First-principles data

DFT (r2SCAN) predicts that Bi3 Na1 Te2 [P3̄m1] has an atomic volume of 33.6 Å³/atom.

r²SCAN, from the optical spectrum predicts that Pd2 Si2 Th1 [I4/mmm] has a free-carrier plasma energy of 4.94 eV.

DFT (r2SCAN) gives F4 O4 Ti3 [Cmmm] (remark: without LO-TO splitting) a maximum zone-center phonon frequency (no LO-TO splitting) of 976 cm⁻¹.

DFT (r2SCAN) gives Mo6Be2C7 [R3m] a ΔEf of -0.17 eV per atom.